Within ωB97M-V/SMD//B3LYP-D4, HBr-induced splitting of Al(OH)2(H2O)-AsH2 (AlAs model cluster) at its Al–As bond under aqueous conditions (3 further explicit waters, etchant at 1 mol/L, its parts already together, direct path with no adduct) (remark: this method missed its lab check; the metal has fewer neighbors than in many solids, so may react far more easily than its film; the metal may hold too few waters; ωB97M-V's barriers on metals are below measured ones) is found to have a gas-phase electronic contribution to the activation free energy at 25 °C of 88.6 kJ/mol, a ΔΔG‡_solv (continuum model, 25 °C) of -21.3 kJ/mol, a ZPE contribution to ΔG‡ at 25 °C of -16.5 kJ/mol, a thermal enthalpy term in the activation free energy at 25 °C of -2.0 kJ/mol and a −TΔS contribution to ΔG‡ at 25 °C of 3.5 kJ/mol.

Within ωB97M-V/SMD//B3LYP-D4, the wet-etch reaction in which HF in water breaks the Si-Si bond of silicon modeled as a Si(SiH3)(OH)2-SiH3 cluster (2 further explicit waters, etchant at 1 mol/L, associative path) (remark: this method missed its lab check) is found to have a gas-phase electronic contribution to the activation free energy at 25 °C of 53.4 kJ/mol, a ΔΔG‡_solv (continuum model, 25 °C) of -32.2 kJ/mol, a ZPE contribution to ΔG‡ at 25 °C of 6.4 kJ/mol, a thermal enthalpy term in the activation free energy at 25 °C of -2.9 kJ/mol and a −TΔS contribution to ΔG‡ at 25 °C of 54.0 kJ/mol.

Within ωB97M-V/SMD//B3LYP-D4, aqueous-phase rupture of the Si–Ge linkage in SiH(OH)2-GeH3, a cluster mimicking SiGe, by HF2⁻ in the presence of NH4⁺ (3 further explicit waters, etchant at 1 mol/L, its parts already together, associative path) (remark: this method missed its lab check; ωB97M-V's barriers for Ge and SiGe are far above those from measured etch rates) is found to have a gas-phase electronic contribution to the activation free energy at 25 °C of -14.9 kJ/mol, a ΔΔG‡_solv (continuum model, 25 °C) of -0.2 kJ/mol, a ZPE contribution to ΔG‡ at 25 °C of 12.2 kJ/mol, a thermal enthalpy term in the activation free energy at 25 °C of -3.3 kJ/mol and a −TΔS contribution to ΔG‡ at 25 °C of 58.8 kJ/mol.